Computed values

Bi3Sb2Te5 in R-3m, at 3 gigapascals by DFT-PBE => density of states within about 0.2 eV of the Fermi level 0.520 states/eV per atom
FeRhNi2 in Fm-3m, on the lattice of FeCoNi2 by DFT-PBE (remark: doubtful: the run may have ended in a false, metastable or unconverged electronic or spin state) => density of states within about 0.2 eV of the Fermi level 1.695 states/eV per atom, mean Fermi velocity 2.513 10⁵ m/s, largest spin moment on one atom 0.001 μB
Mo6NiRu in Pm-3, uniaxially strained by -3% along [001] by DFT-PBEsol => density of states within about 0.2 eV of the Fermi level 1.251 states/eV per atom, energy relative to the unstrained cell 18.81 meV/atom, uniaxial stress, positive in tension -14.01 GPa
L10 CuNi in P4/mmm by DFT-PBE (remark: doubtful) => density of states within about 0.2 eV of the Fermi level 1.199 states/eV per atom
ordered CuSe0.5Te0.5 in P-6m2 by optB88-vdW => density of states within about 0.2 eV of the Fermi level 0.577 states/eV per atom, mean Fermi velocity 6.253 10⁵ m/s
MgPtScSi in P63mc, uniaxially strained by -4.5% along [1-100] by DFT-PBE => density of states within about 0.2 eV of the Fermi level 0.417 states/eV per atom
NiPd2In in F-43m by PBE+D2 => density of states within about 0.2 eV of the Fermi level 0.547 states/eV per atom, mean Fermi velocity 4.912 10⁵ m/s
ordered Hf0.75Zr0.25N in Imm2 by DFT-r2SCAN => density of states within about 0.2 eV of the Fermi level 0.229 states/eV per atom
CoNiRuSi6 in P3m1, (10-10) in-plane biaxial strain of +1.5% by DFT-PBE => density of states within about 0.2 eV of the Fermi level 0.378 states/eV per atom
In2NSb in R3m, uniaxially strained by -0.75% along [11-20] by DFT-PBEsol => density of states within about 0.2 eV of the Fermi level 0.361 states/eV per atom, energy relative to the unstrained cell 0.103 meV/atom, uniaxial stress, positive in tension -0.207 GPa
ordered Pd2Ge0.5Si0.5 in P-6m2, at 4.5 gigapascals by revPBE => density of states within about 0.2 eV of the Fermi level 0.490 states/eV per atom
Fe6CoPdNi2 in P4mm, -3% uniaxial strain along [100] by DFT-PBEsol => density of states within about 0.2 eV of the Fermi level 0.899 states/eV per atom, spin polarisation near the Fermi level -50.65 %, largest spin moment on one atom 2.706 μB, energy relative to the unstrained cell 3.349 meV/atom, uniaxial stress, positive in tension 0.119 GPa
BiCuO3 in R-3c by PBE+D3(BJ) (remark: doubtful) => density of states within about 0.2 eV of the Fermi level 0.452 states/eV per atom
Ag2CuSn in Pmm2, +1% uniaxial strain along [001] by DFT-r2SCAN => density of states within about 0.2 eV of the Fermi level 0.263 states/eV per atom, energy relative to the unstrained cell 0.345 meV/atom, uniaxial stress, positive in tension 0.592 GPa
InTe in C2/m, at 1.5 GPa by LAK => density of states within about 0.2 eV of the Fermi level 0.216 states/eV per atom, mean Fermi velocity 6.012 10⁵ m/s
Ge2In2STe4 in Cm by DFT (LDA) => density of states within about 0.2 eV of the Fermi level 0.130 states/eV per atom